At the GGA-PBE level, Ti₅Nb (space group Pmmm, No. 47) (+2.4% biaxial (010) strain at constant perpendicular cell length) (remark: doubtful) shows a total energy per atom referenced to zero strain of 12.83 meV per atom.
At the GFN1-xTB (tight binding) level, h-BN (space group P63/mmc) (-2.4% uniaxial strain along [11-20]) shows a total energy per atom referenced to zero strain of 13.32 meV per atom and an axial stress under uniaxial loading (tensile positive) of -19.55 GPa.
At the PET-OMat-S+D3(BJ) (machine-learned potential) level, ZrSnS₄ (space group P3m1, No. 156) (applied [11̄00]–[0001] shear of +4.5%) shows a total energy per atom referenced to zero strain of 1.015 meV per atom and a shearing stress of 0.260 GPa.
According to MACE-MPA-0 (machine-learned potential), PdNiGeSi (space group Pm, No. 6) (uniaxial [100] strain of +2.4%, laterally clamped) has a total energy per atom referenced to zero strain of 4.831 meV per atom and an axial stress under uniaxial loading (tensile positive) of 4.400 GPa.
According to LDA, ordered Hf₀.₅Ti₀.₅S₂ (space group P3̄m1, No. 164) (under biaxial strain of +2% in the (0001) plane) has a total energy per atom referenced to zero strain of 7.579 meV per atom and a mean biaxial stress (tension positive) of 3.365 GPa.
At the PET-OMAD-S (machine-learned potential) level, Ga₄P₂SbAs (space group Cm, No. 8) (+2.4% biaxial (001) strain at constant perpendicular cell length) shows a total energy per atom referenced to zero strain of 11.72 meV per atom and a mean biaxial stress (tension positive) of 3.295 GPa.
At the SevenNet-l3i5+D3(BJ) (machine-learned potential) level, ordered MgS₀.₅Se₀.₅ (space group P3m1, No. 156) (uniaxial [0001] strain of +2%, laterally clamped) shows a total energy per atom referenced to zero strain of 2.407 meV per atom and an axial stress under uniaxial loading (tensile positive) of 1.610 GPa.
At the PBEsol+D3 level, InAlAsBi (space group Pmm2, No. 25) (under biaxial strain of -2% in the (100) plane) shows a total energy per atom referenced to zero strain of 7.332 meV per atom and a mean biaxial stress (tension positive) of -1.923 GPa.
At the GGA-PBE level, Si2CGe (space group P-4m2) (-2% uniaxial strain along [100]) (remark: doubtful) shows a total energy per atom referenced to zero strain of -1.575 meV per atom.
At the SevenNet-l3i5 (machine-learned potential) level, Ge3Sn3N8 (space group R-3m) (+2% biaxial strain in the (11-20) plane, other dimensions held) shows a total energy per atom referenced to zero strain of 12.61 meV per atom and a mean biaxial stress (tension positive) of 7.973 GPa.
According to PET-OMat-S (machine-learned potential), Mg2SiO4 (space group Fd-3m) (-2% biaxial strain in the (001) plane) has a total energy per atom referenced to zero strain of 8.617 meV per atom and a mean biaxial stress (tension positive) of -7.395 GPa.
According to EAM (force field), NiAl₆ (space group R3̄m, No. 166) (under biaxial strain of -2.4% in the (0001) plane) has a total energy per atom referenced to zero strain of 8.883 meV per atom and a mean biaxial stress (tension positive) of -4.292 GPa.
At the vdW-DF2 level, Ni₃Pb₂S₂ (space group R3̄m, No. 166) (+2% biaxial (0001) strain at constant perpendicular cell length) shows a total energy per atom referenced to zero strain of 5.468 meV per atom and a mean biaxial stress (tension positive) of 2.159 GPa.
According to SevenNet-l3i5 (machine-learned potential), ordered Ta₀.₂₅Nb₀.₇₅Se₂ (space group P2/m, No. 10) (+1.5% biaxial (100) strain at constant perpendicular cell length) has a total energy per atom referenced to zero strain of 5.194 meV per atom and a mean biaxial stress (tension positive) of 2.356 GPa.
At the GFN1-xTB (tight binding) level, ordered In₀.₅Ga₀.₅P (space group P3m1, No. 156) (-3% [11̄00] uniaxial strain) shows a total energy per atom referenced to zero strain of 5.693 meV per atom and an axial stress under uniaxial loading (tensile positive) of -2.536 GPa.
At the MACE-MPA-0 (machine-learned potential) level, Sc₂GaN₃ (space group P3̄m1, No. 164) (under biaxial strain of -2.25% in the (0001) plane) shows a total energy per atom referenced to zero strain of 17.51 meV per atom and a mean biaxial stress (tension positive) of -11.96 GPa.
At the GGA-PBE level, KLaTi₂O₆ (space group Amm2, No. 38) (applied [100]–[001] shear of +3.38%) shows a total energy per atom referenced to zero strain of 3.794 meV per atom and a shearing stress of 2.972 GPa.
According to SevenNet-0 (machine-learned potential), ordered Si₀.₅Ge₀.₂₅Sn₀.₂₅ (space group P3m1, No. 156) (+2% biaxial (0001) strain at constant perpendicular cell length) has a total energy per atom referenced to zero strain of 7.942 meV per atom and a mean biaxial stress (tension positive) of 2.440 GPa.
According to PET-OMat-S+D3(BJ) (machine-learned potential), α-LiAlO2 (space group R-3m) (-1% uniaxial strain along [0001]) has a total energy per atom referenced to zero strain of 0.714 meV per atom and an axial stress under uniaxial loading (tensile positive) of -2.860 GPa.
According to SevenNet-0 (machine-learned potential), SnWO₅ (space group Pmn2₁, No. 31) (-3% biaxial (001) strain at constant perpendicular cell length) (remark: doubtful) has a total energy per atom referenced to zero strain of 37.10 meV per atom and a mean biaxial stress (tension positive) of -15.09 GPa.
At the SevenNet-l3i5 (machine-learned potential) level, Mg₆CdZnO₈ (space group P4/mmm, No. 123) (+2% [001] uniaxial strain) shows a total energy per atom referenced to zero strain of 2.241 meV per atom and an axial stress under uniaxial loading (tensile positive) of 3.350 GPa.
At the r²SCAN level, a freestanding sheet of MgSnS₂ (uniaxial ε = +1% along the shortest lattice translation) shows a total energy per atom referenced to zero strain of 0.377 meV per atom and an in-plane uniaxial stress (+ tensile, − compressive) of 0.359 N/m.
According to PET-MAD-S 1.6 (machine-learned potential), zinc-blende FeN (under biaxial strain of -2.4% in the (001) plane) has a total energy per atom referenced to zero strain of 9.310 meV per atom and a mean biaxial stress (tension positive) of -6.829 GPa.
At the PET-OMat-S (machine-learned potential) level, MgSc₂Ga₂ (space group P4/mbm, No. 127) (+1.5% biaxial (001) strain at constant perpendicular cell length) (remark: doubtful: it relaxed to a cell whose proportions differ from the given one's by over 8%) shows a total energy per atom referenced to zero strain of 4.090 meV per atom and a mean biaxial stress (tension positive) of 2.123 GPa.